crystal	symmetry	system	method	remark	result
a-SiOₓ with x = 1.75 and one extra Co atom	-	charge state +2, averaged over the lowest-energy site in each cell	r²SCAN	this method missed its lab check; the glass is a bond-switching model	nearest-neighbour distance from Co 1.97 Å
an extra Co atom in hydrogenated amorphous silicon carbonitride (SiCN:H) with 21% H	-	charge +2, mean over cells' lowest sites	r²SCAN	this method missed its lab check; the glass is a bond-switching model; the guest binds to a flaw of the glass in some cells	nearest-neighbour distance from Co 1.84 Å
an extra Co atom in amorphous TiSi2O6	-	charge +1, mean over cells' lowest sites	r²SCAN	this method missed its lab check; a learned potential made the glass; charge or spin leaves the guest in some cells	nearest-neighbour distance from Co 1.92 Å
an extra Co atom in amorphous Sc2O3	-	charge 0, mean over cells' lowest sites	r²SCAN	this method missed its lab check; a learned potential made the glass	nearest-neighbour distance from Co 1.87 Å
Co atom inserted into amorphous LaAlO3	-	charge state -1, averaged over the lowest-energy site in each cell	r²SCAN	this method missed its lab check; a learned potential made the glass	nearest-neighbour distance from Co 1.85 Å
an extra Co atom in amorphous GeS2	-	charge +2, mean over cells' lowest sites	r²SCAN	this method missed its lab check; a learned potential made the glass; the guest binds to a flaw of the glass in some cells	nearest-neighbour distance from Co 2.22 Å
zirconium	P63/mmc	Co on Zr's site at the prismatic ⟨a⟩ edge dislocation, Burgers vector b = 1/3⟨11-20⟩, dislocation line ∥ [0001], glide plane (1-100), defect spacing along the line 10.2 Å	GGA-PBEsol	-	distance between Co and its closest neighboring atom in the bulk 2.56 Å; Lowdin charge of Co, bulk 0.34 e